r2SCAN + transition-state theory with r2SCAN vibrations predicts that a single Si vacancy at the Si-terminated C11b-MoSi2(101) surface (unreconstructed, termination with the lowest surface energy) (remark: this method missed its lab check on pure metals' adatoms; this ideal face wouldn't be stable in equilibrium; may not be converged with the cell's size) has a log10(δD_s / cm³ s⁻¹) at 100 °C across [010], stoichiometric crystal of -50.8, a log10(δD_s / cm³ s⁻¹) at 300 °C across [010], stoichiometric crystal of -36.0 and a log10(δD_s / cm³ s⁻¹) at 400 °C across [010], stoichiometric crystal of -31.8.
hybrid DFT (HSE06) predicts that the Ag_Al defect in sapphire (alumina) (charge 0, spin 1, about C3 symmetry, nucleus: O with 3 Al at 1.82 to 1.95 Å and 1 Ag at 2.04 Å, 2.04 Å from the atom with the most spin, mean of 3 alike) has a smallest-magnitude principal value of the ¹⁷O hyperfine tensor of -13.6 MHz, a ¹⁷O HFC principal value Aii (second largest in magnitude) of -13.7 MHz, a largest-magnitude principal value of the ¹⁷O hyperfine tensor of -62.1 MHz and an A_iso^core(¹⁷O) of 12.9 MHz.
RPBE//rev-vdW-DF2 predicts that the surface reaction RuF(ads) + H(ads) → Ru(ads) + HF(ads) on RuAl(110), Al/Ru-terminated (remark: this method puts whole depositions too far uphill) has a ΔrE for separately adsorbed species of 1.45 eV.
DFT (PBEsol) predicts that the band of the bend of OH bonded to two Zn (one mode per cell) at the reacting site before the step O-H* + HfCl4 → O-HfCl3* + HCl on a-InGaZnO4 surface at a coverage of 6.9 OH/nm² (lateral cell size 1.2 nm²) (remark: not checked against measurements; one small patch, and a learned potential made the glass) has a per-cell infrared absorption intensity for light polarized normal to the surface of 0.7 km/mol.